DFT results

At the HSE level, Ba2PuS6 (P42/nmc) shows a calculated min. direct gap of 1.64 eV.
At the HSE level, tetralithium diphosphate (C2/c) shows a calculated min. direct gap of 7.62 eV and a calculated band gap with SOC of 7.55 eV.
According to HSE, sodium metaphosphate (Pnma) has a calculated min. direct gap of 7.15 eV and a calculated band gap with SOC of 7.15 eV.
Experiment gives ZnAs2 (P21/c) a band gap of 0.9 eV (298 K). At the GW (G0W0@r2SCAN) level, monoclinic zinc diarsenide shows a calculated min. direct gap of 1.00 eV, a QP renormalization factor Z_VBM of 0.76, a quasiparticle renormalization factor Z at the CBM of 0.77, a calculated band gap with SOC of 0.99 eV and a calculated SOC-corrected minimum direct gap of 0.99 eV.
According to HSE, Na4PdP2S8 (P-1) has a calculated min. direct gap of 2.77 eV and a calculated band gap with SOC of 2.74 eV.
At the HSE level, K5CuO2(CO3) (Aem2) shows a calculated min. direct gap of 2.69 eV and a calculated band gap with SOC of 2.63 eV.
At the GW (G0W0@r2SCAN) level, Ge2ON2 (Cmc21) shows a calculated min. direct gap of 5.18 eV, a QP renormalization factor Z_VBM of 0.79, a quasiparticle renormalization factor Z at the CBM of 0.83, a calculated band gap with SOC of 5.03 eV and a calculated SOC-corrected minimum direct gap of 5.18 eV.
According to HSE, Tl3As2Br9 (Cm) has a calculated min. direct gap of 2.54 eV, a calculated band gap with SOC of 2.45 eV and a calculated SOC-corrected minimum direct gap of 2.49 eV.
At the HSE level, RbY2AgS4 (Cmcm) shows a calculated min. direct gap of 2.38 eV and a calculated band gap with SOC of 2.26 eV.
According to HSE, caesium nitrate-II has a calculated min. direct gap of 5.49 eV and a calculated band gap with SOC of 5.49 eV.
At the HSE level, PbCl6F2 (P-1) shows a calculated min. direct gap of 2.34 eV, a calculated band gap with SOC of 1.91 eV and a calculated SOC-corrected minimum direct gap of 2.37 eV.
According to HSE, C9H15BN8 (P-1) has a calculated min. direct gap of 5.92 eV and a calculated band gap with SOC of 5.88 eV.